Simulation summary

Sc2AsSe (#166) by DFT (PBEsol) → E_form -1.60 eV atom⁻¹